Relaxed structures from a DFT study of these cases:
- an O vacancy with added F near the interface of amorphous ZrO2 on amorphous Al2O3
- an O vacancy near the interface of amorphous ZrO2 on amorphous Al2O3

They can include metastable forms and reference structures, such as a clean host or a free molecule. Learned potentials proposed many of the starting structures, and made any amorphous part.

A periodic cell (Al52O158Zr40), relaxed in r2SCAN:
250
Lattice="11 0 0 0 11 0 0 0 23.5601" pbc="T T T"
O 0.657 4.533 0.128
Zr 10.977 6.589 0.128
Al 3.255 7.148 0.057
Zr 4.569 2.275 0.416
Zr 1.072 9.486 0.37
O 9.559 3.116 0.511
O 3.69 5.419 0.527
O 2.263 0.176 0.568
O 7.049 7.26 0.555
Zr 8.083 1.801 0.796
O 10.058 8.316 1.016
Zr 8.006 8.944 1.014
Zr 4.449 10 1.029
O 1.606 7.559 1.279
O 4.333 7.778 1.405
O 8.557 10.96 1.437
O 7.389 4.977 1.597
O 0.802 1.959 1.657
O 6.279 9.83 1.741
Zr 5.304 5.809 1.877
O 4.309 1.084 1.986
O 4.954 3.686 2.008
Zr 10.968 3.829 2.147
O 10.177 5.895 2.104
O 0.724 9.812 2.389
O 6.934 1.629 2.592
O 3.29 9.878 2.687
Zr 2.051 0.61 2.753
Zr 10.589 8.05 3.033
O 1.584 4.343 3.057
O 8.473 8.932 3.088
Zr 2.91 7.938 3.228
Zr 8.244 5.341 3.393
O 3.884 6.154 3.363
O 6.598 6.692 3.391
Zr 7.41 10.786 3.435
Zr 5.162 2.401 3.583
O 9.465 3.616 3.575
O 1.194 7.048 3.954
O 3.275 1.614 4.103
O 9.055 0.742 4.208
O 6.909 3.923 4.224
O 9.35 6.958 4.394
O 6.039 9.567 4.448
O 0.966 0.75 4.468
Zr 2.621 5.007 4.606
O 4.369 3.926 4.71
Zr 7.432 7.949 4.862
Zr 8.329 2.511 5.022
O 10.881 8.97 4.951
O 3.4 8.42 5.113
O 6.47 1.448 5.156
Zr 10.396 10.836 5.521
O 1.754 3.405 5.613
O 8.448 9.676 5.636
O 7.479 5.977 5.724
Zr 2.342 1.425 5.962
Zr 5.774 4.76 6.011
Zr 10.914 7.155 6.032
Zr 4.753 9.436 6.133
O 1.59 5.909 6.208
O 4.155 0.407 6.26
O 10.037 1.974 6.3
O 10.166 5.209 6.299
O 4.141 5.932 6.486
O 7.696 3.46 6.715
O 6.489 8.299 6.653
O 1.324 10.862 6.769
O 4.819 3.241 7.21
Zr 0.71 4.121 7.207
Zr 5.762 1.404 7.416
Zr 8.453 5.275 7.519
O 1.072 8.065 7.482
Zr 7.83 9.661 7.575
O 9.941 10.447 7.567
O 7.795 0.793 7.657
O 9.32 7.38 7.653
Zr 2.853 6.877 7.769
O 1.621 2.359 7.891
O 5.838 10.343 7.907
O 6.395 5.258 8.014
O 3.758 8.728 7.978
Zr 9.537 1.623 8.255
O 9.947 3.748 8.412
Zr 0.79 9.879 8.437
O 1.516 5.391 8.601
O 4.019 0.978 8.835
Zr 5.058 4.179 9.061
O 6.198 2.411 9.214
O 0.058 0.756 9.445
O 4.122 6.048 9.428
O 8.441 9.336 9.521
Zr 4.372 10.021 9.54
O 8.588 5.633 9.567
Zr 2.331 1.754 9.734
O 2.244 10.4 9.814
O 3.141 3.663 9.894
Zr 9.501 7.51 9.888
O 0.074 8.784 10.096
O 9.026 2.18 10.223
O 5.852 8.474 10.178
O 2.269 7.377 10.254
Zr 9.566 4.142 10.563
Zr 1.999 5.346 10.595
O 5.947 10.954 10.635
O 0.618 3.672 10.73
Zr 5.742 1.876 11.144
O 5.66 4.027 11.088
O 10.669 6.08 11.066
Zr 4.549 7.208 11.072
Zr 7.342 9.612 11.232
Zr 10.289 0.796 11.391
O 3.829 1.553 11.413
O 3.724 9.06 11.414
O 1.409 1.424 11.627
O 8.513 7.843 11.61
Zr 1.615 8.954 11.584
O 8.364 0.277 12.072
O 8.335 4.343 12.191
O 3.289 5.891 12.188
O 6.257 6.507 12.213
Al 6.6 4.774 12.321
Al 0.876 3.061 12.413
O 10.959 10.167 12.367
O 10.355 2.236 12.795
Al 2.812 1.189 12.853
Al 10.783 6.263 12.864
O 1.183 7.399 12.927
O 6.544 2.05 12.983
O 0.706 4.745 13.139
Al 7.607 7.322 13.138
O 6.982 9.069 13.178
O 2.187 10.454 13.317
O 2.254 2.847 13.533
Al 8.164 1.176 13.67
O 9.132 6.266 13.685
O 4.288 0.619 13.796
Al 2.779 6.576 13.784
O 6.661 4.565 14.08
O 3.588 8.163 14.093
Al 0.352 10.562 14.13
Al 8.453 4.465 14.233
Al 5.629 1.516 14.422
Al 3.599 9.996 14.412
O 8.62 2.706 14.548
O 9.569 0.281 14.568
O 4.422 5.831 14.641
O 6.946 0.398 14.804
Al 1.516 4.082 14.81
O 6.8 7.336 14.927
Al 6.846 9.619 14.867
O 0.841 1.126 15.035
Al 10.24 2.091 15.125
O 0.326 9.196 15.134
O 1.967 5.813 15.212
Al 4.907 7.507 15.177
Al 5.418 4.582 15.331
O 10.79 3.875 15.408
O 5.165 9.444 15.448
O 5.225 2.768 15.629
O 8.257 9.197 15.859
O 3.11 10.84 15.927
O 8.417 5.159 15.991
O 2.322 3.171 16.149
Al 8.2 7.37 16.139
Al 2.155 1.324 16.203
O 9.938 7.065 16.449
Al 9.227 10.67 16.392
Al 10.218 5.186 16.614
Al 0.07 8.44 16.624
O 9.829 1.461 16.733
O 4.25 7.304 16.822
Al 2.271 6.246 16.97
O 5.823 4.906 17.075
Al 4.302 10.305 17.191
Al 5.51 2.366 17.409
O 1.599 7.867 17.375
Al 7.604 4.711 17.546
O 0.721 5.45 17.501
O 5.344 0.673 17.638
O 7.222 2.895 17.628
O 10.379 9.856 17.56
O 8.008 0.127 17.749
O 7.289 7.141 17.669
Al 8.574 1.8 17.834
O 2.477 1.54 17.911
Al 2.475 3.38 17.944
Al 5.537 7.599 17.979
O 3.158 5.138 18.061
O 9.549 4.419 18.152
O 5.478 9.313 18.153
O 2.919 10.075 18.373
O 4.377 3.144 18.609
Al 4.857 4.963 18.642
Al 6.765 10.383 18.763
Al 2.067 8.665 18.862
O 1.109 3.527 19.13
Al 0.127 5.037 19.194
O 7.555 5.169 19.288
Al 10.603 10.426 19.26
Al 2.621 0.512 19.432
O 9.136 2.141 19.429
O 5.208 6.588 19.352
Al 7.937 7.036 19.441
O 7.567 8.951 19.604
O 0.793 0.638 19.691
O 9.647 6.935 19.66
O 0.558 9.016 19.72
Al 8.759 3.92 19.84
O 1.064 6.273 20.13
O 2.954 7.969 20.19
O 6.635 0.48 20.262
Al 0.909 2.291 20.376
O 2.669 2.001 20.475
O 5.274 4.454 20.467
O 9.398 10.807 20.497
Al 3.894 3.224 20.578
Al 10.946 7.598 20.559
Al 8.198 1.318 20.727
O 3.686 10.658 20.742
O 10.22 4.317 20.763
Al 2.624 6.338 20.989
O 7.775 3.091 21.102
O 7.171 7.056 21.135
Al 5.658 6.125 21.162
O 2.901 4.55 21.327
Al 7.18 8.801 21.314
Al 5.207 0.322 21.433
Al 3.9 8.913 21.383
O 4.987 2.256 21.609
O 5.594 9.416 21.705
Al 6.296 3.508 21.851
O 4.26 6.984 21.929
O 0.361 2.419 22.085
Al 9.501 10.625 22.239
O 0.033 8.11 22.269
O 8.426 1.004 22.479
Al 10.279 3.875 22.546
O 8.346 9.316 22.547
O 6.328 5.125 22.588
O 1.89 6.377 22.649
O 9.342 5.533 22.951
O 3.054 8.948 23.046
O 0.008 10.968 23.049
Al 2.42 4.567 23.098
O 5.04 0.384 23.219
O 2.685 2.796 23.427
Al 1.199 1.549 23.477
O 6.516 2.733 23.509
Al 7.684 5.725 23.54

A periodic cell (Al52FO158Zr40, charge +1), relaxed in r2SCAN:
251
Lattice="11 0 0 0 11 0 0 0 23.5601" pbc="T T T"
Al 3.206 7.103 0.141
O 0.678 4.468 0.168
Zr 10.978 6.502 0.24
O 7.107 7.275 0.425
Zr 1.065 9.436 0.421
Zr 4.602 2.233 0.45
O 9.589 3.063 0.549
O 2.28 0.114 0.589
O 3.672 5.379 0.562
Zr 8.108 1.761 0.851
O 10.079 8.27 1.103
Zr 8.032 8.92 1.087
Zr 4.469 9.954 1.075
O 1.643 7.505 1.284
O 4.359 7.736 1.433
O 8.624 10.914 1.375
O 7.396 4.992 1.58
O 0.838 1.91 1.674
O 6.303 9.816 1.781
Zr 5.31 5.758 1.898
O 4.311 1.043 2.004
O 4.973 3.643 2.012
O 10.164 5.814 2.126
Zr 10.986 3.754 2.193
O 0.752 9.787 2.419
O 6.93 1.571 2.581
O 3.322 9.84 2.736
Zr 2.085 0.579 2.783
O 1.601 4.314 3.075
Zr 10.609 8.053 3.103
O 8.476 8.933 3.137
Zr 2.954 7.907 3.297
Zr 8.262 5.322 3.397
O 3.918 6.116 3.393
O 6.627 6.693 3.363
Zr 7.399 10.762 3.528
Zr 5.181 2.357 3.608
O 9.471 3.584 3.591
O 1.219 7.052 3.932
O 3.3 1.578 4.129
O 9.087 0.739 4.167
O 6.919 3.892 4.213
O 9.363 6.939 4.404
O 0.985 0.744 4.476
O 6.011 9.521 4.463
Zr 2.648 4.966 4.628
O 4.391 3.881 4.711
Zr 7.433 7.923 4.879
Zr 8.35 2.487 5.032
O 10.869 8.959 4.989
O 6.512 1.375 5.115
O 3.405 8.358 5.196
Zr 10.405 10.849 5.516
O 1.792 3.379 5.644
O 8.415 9.718 5.61
O 7.497 5.952 5.693
Zr 2.361 1.402 5.999
Zr 5.801 4.74 5.998
Zr 10.888 7.139 6.081
O 1.589 5.907 6.172
Zr 4.766 9.436 6.172
O 4.176 0.406 6.279
O 10.034 1.951 6.276
O 10.179 5.168 6.294
O 4.147 5.897 6.443
O 7.7 3.439 6.72
O 6.505 8.294 6.673
O 1.323 10.852 6.771
O 4.859 3.235 7.201
Zr 0.732 4.122 7.218
Zr 5.763 1.406 7.472
Zr 8.478 5.239 7.534
O 1.091 8.082 7.458
O 9.349 7.344 7.619
Zr 7.823 9.687 7.57
O 9.94 10.45 7.562
O 7.793 0.801 7.656
Zr 2.872 6.907 7.684
O 1.579 2.326 7.919
O 5.833 10.347 7.934
O 6.418 5.284 7.984
O 3.754 8.748 7.984
Zr 9.562 1.607 8.257
O 10.008 3.732 8.416
Zr 0.768 9.88 8.45
O 1.538 5.452 8.548
O 3.972 1 8.845
Zr 5.102 4.189 9.049
O 6.174 2.395 9.257
O 4.104 6.054 9.411
O 0.02 0.738 9.518
O 8.433 9.306 9.483
O 8.627 5.601 9.556
Zr 4.327 10.068 9.553
Zr 2.277 1.792 9.783
O 3.222 3.655 9.798
O 2.208 10.432 9.846
Zr 9.501 7.464 9.89
O 0.086 8.728 10.04
O 8.956 2.185 10.122
O 5.821 8.527 10.13
O 2.312 7.435 10.253
Zr 2.127 5.367 10.494
O 0.84 3.723 10.631
Zr 9.654 4.067 10.59
O 5.845 10.973 10.689
Zr 4.527 7.28 11.038
O 5.629 4.052 11.084
O 10.719 6.087 11.063
Zr 5.701 1.903 11.213
Zr 7.314 9.64 11.162
Zr 10.204 0.871 11.459
O 3.766 1.6 11.46
Zr 1.595 8.974 11.543
O 3.713 9.12 11.465
O 8.512 7.863 11.578
O 1.33 1.462 11.752
O 8.221 0.39 11.909
O 8.309 4.481 12.107
O 6.229 6.601 12.14
Al 6.596 4.878 12.227
O 3.289 5.96 12.186
O 10.204 2.753 12.261
O 10.963 10.115 12.283
Al 0.911 3.187 12.359
Al 10.833 6.31 12.838
Al 2.785 1.252 12.91
O 6.467 2.124 13.049
O 1.186 7.484 13.018
Al 7.605 7.356 13.092
O 7.014 9.097 13.125
O 0.732 4.808 13.193
O 2.12 10.514 13.408
Al 8.124 1.378 13.503
O 2.225 2.901 13.57
O 9.182 6.341 13.665
O 9.856 0.784 13.828
Al 2.802 6.65 13.782
O 4.224 0.695 13.925
O 6.736 4.787 13.986
Al 0.327 10.687 14.029
Al 8.493 4.592 14.083
O 3.548 8.267 14.174
Al 3.562 10.048 14.428
O 8.675 2.864 14.452
Al 5.65 1.5 14.636
O 4.441 6.021 14.599
O 7.154 0.426 14.661
Al 1.551 4.097 14.825
Al 6.946 9.688 14.784
O 6.814 7.381 14.901
O 0.859 1.184 15.097
Al 10.233 2.139 15.08
Al 5.49 4.808 15.191
O 2.034 5.822 15.228
Al 4.94 7.649 15.184
O 5.159 3.106 15.352
O 5.264 9.552 15.419
O 10.832 9.663 15.382
O 10.855 3.853 15.468
O 8.275 9.187 15.836
O 8.467 5.262 15.957
O 3.05 10.695 16.043
Al 2.246 1.302 16.118
Al 8.218 7.34 16.101
O 2.362 3.134 16.212
O 10.001 7.105 16.415
O 5.455 1.039 16.485
O 9.63 1.236 16.496
Al 9.338 10.444 16.525
Al 10.273 5.218 16.58
Al 0.064 8.494 16.668
O 4.341 7.435 16.849
Al 2.316 6.298 16.945
O 5.88 4.912 17.013
Al 4.615 10.583 16.955
Al 5.515 2.694 17.077
O 7.269 2.885 17.413
Al 7.674 4.656 17.445
O 1.587 7.896 17.376
O 0.783 5.469 17.482
Al 8.47 1.663 17.717
O 7.316 7.261 17.67
O 10.362 9.734 17.815
O 7.988 10.983 17.822
O 2.648 1.446 17.901
Al 2.623 3.515 17.933
Al 5.583 7.792 18.015
O 9.62 4.405 18.105
O 3.237 5.269 18.076
O 5.511 9.585 18.187
O 3.845 0.688 18.375
O 4.425 3.215 18.453
Al 4.964 5.056 18.622
F 2.301 9.921 18.674
Al 6.981 10.216 19.002
O 1.235 3.518 19.071
Al 0.174 5.015 19.141
Al 1.783 8.311 19.083
O 7.548 5.075 19.179
O 9.036 2.101 19.297
O 5.363 6.68 19.358
Al 7.887 6.909 19.448
Al 10.638 10.395 19.443
Al 2.628 0.391 19.708
O 9.61 6.728 19.705
O 0.8 0.672 19.768
Al 8.814 3.877 19.765
O 7.605 8.784 19.767
O 1.102 6.362 20.038
O 0.411 8.917 19.99
O 3.018 7.912 20.214
O 6.651 0.444 20.285
Al 0.939 2.368 20.409
O 5.255 4.469 20.413
O 2.698 1.994 20.504
Al 3.93 3.216 20.602
O 9.364 10.834 20.553
Al 8.217 1.328 20.724
O 10.345 4.162 20.693
Al 10.788 7.454 20.713
O 3.691 10.54 20.862
Al 2.638 6.298 21.037
O 7.846 3.115 21.091
Al 5.654 6.065 21.215
O 7.236 6.875 21.21
O 2.886 4.509 21.332
Al 5.247 0.247 21.476
Al 7.214 8.604 21.499
Al 3.937 8.806 21.468
O 5.044 2.223 21.576
O 5.639 9.326 21.728
Al 6.36 3.434 21.89
O 4.269 6.924 21.964
O 0.399 2.378 22.126
Al 9.464 10.649 22.321
O 10.941 7.959 22.38
O 8.406 1.033 22.486
Al 10.298 3.81 22.579
O 6.282 5.04 22.622
O 8.39 9.286 22.598
O 1.876 6.317 22.657
O 9.363 5.435 22.914
O 0.029 10.911 23.044
Al 2.428 4.513 23.132
O 3.055 8.881 23.085
O 5.059 0.335 23.238
O 2.725 2.743 23.427
Al 1.234 1.494 23.504
O 6.545 2.673 23.521
Al 7.693 5.694 23.497

A periodic cell (Al52FO158Zr40, charge +1), relaxed in r2SCAN:
251
Lattice="11 0 0 0 11 0 0 0 23.5601" pbc="T T T"
O 0.753 4.507 0.112
Zr 0.071 6.553 0.07
Al 3.317 7.119 0.067
Zr 1.182 9.464 0.329
Zr 4.687 2.264 0.399
O 7.159 7.322 0.438
O 2.402 0.147 0.543
O 9.666 3.091 0.493
O 3.74 5.401 0.558
Zr 8.212 1.772 0.739
Zr 4.568 9.968 0.987
O 10.162 8.23 1.07
Zr 8.165 8.913 1.097
O 1.672 7.556 1.215
O 4.455 7.737 1.393
O 7.535 5.033 1.481
O 8.66 10.945 1.479
O 0.904 1.888 1.634
Zr 5.443 5.752 1.804
O 6.372 9.79 1.77
O 4.426 1.092 1.986
O 5.103 3.677 1.966
Zr 0.074 3.757 2.123
O 10.36 5.806 2.081
O 0.852 9.815 2.346
O 7.105 1.694 2.601
Zr 2.153 0.547 2.709
O 3.447 9.861 2.678
Zr 10.93 7.873 2.993
O 1.668 4.151 3.155
O 8.548 8.996 3.195
Zr 8.38 5.321 3.27
O 6.791 6.702 3.315
Zr 3.253 7.901 3.257
O 4.152 6.083 3.41
Zr 7.485 10.828 3.358
O 9.545 3.529 3.524
Zr 5.265 2.405 3.564
O 1.603 6.9 3.705
O 3.388 1.51 4.118
O 7.036 3.99 4.221
O 9.496 6.886 4.288
O 1.048 0.748 4.471
O 9.032 0.554 4.558
Zr 2.653 5.06 4.594
O 6.265 9.681 4.574
O 4.428 3.878 4.666
O 0.213 8.835 4.825
Zr 7.506 7.952 4.852
Zr 8.424 2.533 5.083
O 6.498 1.539 5.164
O 3.65 8.391 5.18
Zr 10.642 10.622 5.458
O 1.961 3.436 5.822
O 7.428 6.095 5.831
Zr 2.483 1.459 5.907
Zr 5.801 4.758 5.938
O 8.984 8.978 5.97
O 1.353 5.984 6.054
Zr 10.522 7.231 6.19
O 10.13 2.372 6.303
O 9.949 5.222 6.321
Zr 4.875 9.52 6.265
O 4.272 0.5 6.401
O 3.984 5.849 6.404
O 7.508 3.475 6.73
O 6.581 8.467 6.734
O 1.511 10.861 6.781
Zr 0.523 4.134 7.091
O 4.809 3.243 7.171
Zr 5.957 1.533 7.376
O 0.938 8.152 7.42
O 8.003 0.856 7.519
Zr 2.711 6.932 7.505
O 10.127 10.55 7.513
Zr 7.98 9.752 7.645
Zr 8.312 5.234 7.672
O 9.295 7.192 7.912
O 6.238 5.376 8.002
O 3.657 8.822 7.958
O 1.117 2.323 8.119
O 5.938 10.499 8.059
Zr 9.858 1.654 8.253
Zr 0.947 9.922 8.436
O 9.845 3.876 8.511
O 1.363 5.509 8.466
Zr 4.936 4.219 8.978
O 3.983 1.11 9.14
O 6.184 2.523 9.234
O 3.776 6.229 9.393
O 0.035 0.53 9.643
O 8.525 9.344 9.556
Zr 4.324 10.071 9.577
O 3.058 3.718 9.679
O 8.353 5.586 9.74
Zr 2.14 1.787 9.907
O 2.243 10.464 9.928
Zr 9.341 7.322 10.011
O 9.059 2.085 10.082
O 1.568 7.696 10.085
O 0.283 8.416 10.11
O 5.851 8.507 10.125
Zr 1.924 5.343 10.386
O 0.796 3.674 10.694
Zr 9.508 4.009 10.669
O 5.665 10.927 10.934
O 5.4 4.173 11.041
Zr 4.652 7.158 11.037
Zr 5.43 1.916 11.066
O 10.591 6.001 11.1
Zr 7.261 9.663 11.233
O 3.637 8.875 11.318
Zr 10.124 0.853 11.524
O 3.547 1.808 11.598
O 8.424 7.895 11.677
O 8.114 0.402 11.908
O 1.191 1.437 11.883
Zr 1.574 8.991 11.86
O 3.041 6.155 12.031
O 8.146 4.362 12.137
O 6.201 6.516 12.204
O 10.112 2.766 12.301
Al 6.449 4.743 12.292
O 10.886 10.056 12.307
Al 0.82 3.215 12.449
O 6.295 2.164 12.903
Al 10.685 6.259 12.91
Al 2.628 1.291 13.074
O 0.994 7.477 13.093
O 0.633 4.824 13.234
Al 7.498 7.345 13.181
O 6.867 9.096 13.165
O 2.043 10.434 13.425
Al 7.972 1.375 13.491
O 2.151 2.965 13.629
O 9.02 6.27 13.66
O 9.715 0.731 13.783
Al 2.689 6.56 13.807
O 4.111 0.652 13.914
O 6.561 4.643 14.049
O 3.421 8.202 14.144
Al 0.202 10.673 14.109
Al 8.334 4.546 14.18
Al 5.486 1.577 14.44
O 8.537 2.811 14.429
Al 3.479 10.019 14.529
O 4.33 5.909 14.554
O 6.903 0.497 14.654
Al 6.76 9.745 14.827
O 6.709 7.281 14.906
O 0.764 1.177 15.031
Al 1.453 4.013 14.966
Al 10.112 2.094 15.056
Al 4.836 7.57 15.173
Al 5.347 4.693 15.303
O 1.942 5.756 15.274
O 5.099 9.478 15.413
O 10.734 9.609 15.422
O 5.091 2.926 15.534
O 10.705 3.816 15.455
O 8.129 9.169 15.77
O 8.357 5.191 15.962
O 2.887 10.686 16.044
Al 8.141 7.31 16.09
O 2.139 3.05 16.313
O 9.93 7.025 16.305
O 9.41 1.158 16.374
Al 1.84 1.109 16.532
Al 10.174 5.165 16.607
Al 9.233 10.343 16.569
Al 10.979 8.395 16.707
O 4.32 7.355 16.852
O 5.817 4.955 17.045
Al 2.195 6.208 17.012
O 5.276 0.755 17.138
Al 4.299 10.334 17.193
Al 5.409 2.425 17.273
O 1.601 7.897 17.316
O 7.152 2.85 17.486
Al 7.59 4.632 17.495
O 0.653 5.476 17.54
F 0.524 0.351 17.552
Al 8.375 1.616 17.69
O 7.346 7.187 17.691
O 10.075 9.429 17.849
O 7.951 10.93 17.829
Al 2.542 3.321 18.018
Al 5.605 7.648 18.005
O 2.68 1.508 18.074
O 9.525 4.343 18.084
O 3.169 5.154 18.072
O 5.552 9.382 18.202
O 3.038 10.051 18.478
O 4.44 3.188 18.613
Al 4.895 5.001 18.629
Al 2.165 8.632 18.845
Al 6.943 10.136 18.975
O 9.053 2.048 19.234
O 1.166 3.511 19.177
Al 0.131 5.023 19.23
O 7.579 5.099 19.237
Al 10.791 10.471 19.189
O 5.316 6.6 19.382
Al 8.006 6.916 19.467
Al 2.737 0.474 19.571
Al 8.795 3.811 19.736
O 9.737 6.799 19.651
O 0.688 9.008 19.719
O 7.624 8.742 19.802
O 0.95 0.576 19.977
O 1.125 6.242 20.142
O 3.057 7.915 20.171
O 6.717 0.384 20.287
Al 1.062 2.282 20.443
O 9.501 10.783 20.428
O 5.38 4.43 20.465
Al 0.012 7.596 20.512
O 2.806 1.999 20.577
Al 4.023 3.213 20.588
Al 8.295 1.248 20.665
O 10.233 4.217 20.711
O 3.821 10.61 20.824
Al 2.69 6.308 20.975
O 7.867 3.022 21.063
Al 5.701 6.061 21.191
O 3.011 4.537 21.327
O 7.316 6.849 21.28
Al 4.006 8.848 21.391
Al 5.34 0.27 21.477
Al 7.275 8.603 21.531
O 5.111 2.219 21.615
Al 6.411 3.461 21.846
O 5.701 9.322 21.806
O 4.337 6.954 21.948
O 0.465 2.429 22.116
O 0.087 8.096 22.238
Al 9.632 10.581 22.17
O 8.549 0.958 22.438
Al 10.352 3.848 22.515
O 1.973 6.352 22.632
O 8.492 9.289 22.609
O 6.301 5.052 22.66
O 9.438 5.502 22.896
O 3.149 8.913 23.049
O 0.111 10.949 23.034
Al 2.51 4.537 23.091
O 5.218 0.372 23.25
O 2.796 2.775 23.439
Al 7.752 5.789 23.366
Al 1.314 1.516 23.453
O 6.649 2.693 23.5
